Formula, Space group, Case, Method, Remark, Heat of solution of bulk cobalt at the Ta-rich limit [eV], Heat of solution of bulk cobalt at the C-rich limit [eV]
TaC, Fm-3m, "Co dopant on a Ta site (CoTa), rich limits from the elemental reference phases or the onset of spontaneous vacancy formation, neglecting secondary compound phases", RPBE on r2SCAN geometries, not checked against measurements, 2.35, 1.93